Q: What does DFT (r2SCAN) give for the neutral Oᵢ defect in LaY₃O₆ (P3m1) (cell size N_atoms = 30)?
A: The max. displacement of host atoms is 0.766 Å.

Q: What does DFT (r2SCAN) give for a neutral La interstitial in LaYTa2O8 (C2) (24-atom cell)?
A: The max. displacement of host atoms is 0.436 Å.

Task: estimate the DFT-PBE result for the neutral Oᵢ defect in In₃Ga₂AlAs₆ (Cm) (cell size N_atoms = 36).
Answer: max. displacement of host atoms 0.581 Å

Task: estimate the DFT (r2SCAN) result for the neutral Hᵢ defect in BaAgBi (P6₃/mmc) (cell size N_atoms = 24).
Answer: max. displacement of host atoms 0.293 Å

Task: estimate the DFT-PBE result for the neutral Pᵢ defect in Y₂H₆P₃F₃ (P321) (cell size N_atoms = 42).
Answer: max. displacement of host atoms 1.903 Å

Task: estimate the DFT-PBEsol result for the neutral Liᵢ defect in eskolaite (chromium sesquioxide) (cell size N_atoms = 40).
Answer: max. displacement of host atoms 0.168 Å

Task: estimate the DFT-PBEsol result for the neutral Nᵢ defect in Cu₃Au₅ (I4/mmm) (cell size N_atoms = 32).
Answer: max. displacement of host atoms 0.343 Å

Task: estimate the DFT (r2SCAN) result for the neutral Cᵢ defect in TiTaCN (R3m) (cell size N_atoms = 28).
Answer: max. displacement of host atoms 0.382 Å

Task: estimate the DFT-PBE result for the neutral Oᵢ defect in rock-salt muriate of potash (cell size N_atoms = 32).
Answer: max. displacement of host atoms 0.586 Å

Q: What does DFT-PBEsol give for the neutral Hᵢ defect in A-gadolinium sesquioxide (cell size N_atoms = 30)?
A: The max. displacement of host atoms is 0.200 Å.

Q: What does DFT-PBEsol give for the neutral Taᵢ defect in Li₂BaTa₂O₇ (I4/mmm) (cell size N_atoms = 24)?
A: The max. displacement of host atoms is 2.521 Å.

Task: estimate the DFT-PBEsol result for a neutral Li interstitial in Sc3In2N5 (C2/m) (30-atom cell).
Answer: max. displacement of host atoms 0.257 Å

Task: estimate the DFT-PBEsol result for a neutral Sn interstitial in CsRbPb2Sn2O7 (P3) (26-atom cell).
Answer: max. displacement of host atoms 2.934 Å

Task: estimate the PBE+D3(BJ) result for the neutral Sᵢ defect in ordered HfS₀.₅Se₁.₅ (P3m1) ((0001)-oriented, in-plane biaxial strain of -2%, supercell size 24 atoms).
Answer: max. displacement of host atoms 1.036 Å

Q: What does DFT (r2SCAN) give for the neutral Hᵢ defect in titanium monohydride (Fm3̄m) (cell size N_atoms = 54)?
A: The max. displacement of host atoms is 0.161 Å.

Q: What does DFT-PBEsol give for the neutral Rbᵢ defect in rock-salt rubidium bromide (cell size N_atoms = 32)?
A: The max. displacement of host atoms is 0.497 Å.